Benchmark for rock-salt LaP (Fm-3m)

Formation energy: calculated: PBE0 -1.833 eV/atom; r²SCAN0 -1.974 eV/atom; DFT-PBEsol -1.561 eV/atom; hybrid DFT (HSE06) -1.795 eV/atom; PET-OMat-S (machine-learned potential) -1.592 eV/atom; LAK -1.782 eV/atom; revTPSS -1.626 eV/atom; optB88-vdW -1.673 eV/atom; DFT-PBE -1.595 eV/atom; DFT (r2SCAN) -1.823 eV/atom; r²SCAN+D3 -1.829 eV/atom; revPBE -1.59 eV/atom; vdW-DF-cx -1.6 eV/atom; DFT (LDA) -1.568 eV/atom | expt.: -72.2 kcal/mol, or -1.57 eV/atom (formation enthalpy, NaCl type)
Cohesive energy: calculated: r²SCAN+rVV10 5.71 eV/atom; DFT-PBE 5.45 eV/atom; DFT (r2SCAN) 5.48 eV/atom | expt.: 1050 kJ/mol, or 5.441 eV per atom (heats of formation)
Density: calculated: DFT (r2SCAN) 5.04 g/cm³; DFT-PBE 5.097 g/cm³; DFT-PBEsol 5.281 g/cm³; hybrid DFT (HSE06) 5.09 g/cm³; BEEF-vdW 5.05 g/cm³; HSEsol 5.2 g/cm³; r²SCAN+rVV10 5.09 g/cm³ | expt.: 5.18 g/cm³ (cubic, theoretical density); 5.22 g/cm³; 5.157 g/cm³ (X-ray)